Computed values

- LuBi(BO3)2 (R-3, No. 148): r2SCAN elastic stiffness C15 -4.8 GPa
- KMnP (P4/nmm, No. 129): r2SCAN elastic stiffness C11 89.9 GPa, elastic stiffness C12 4.1 GPa, elastic stiffness C13 17.3 GPa, elastic stiffness C33 38.0 GPa, elastic stiffness C44 16.0 GPa, elastic stiffness C66 36.4 GPa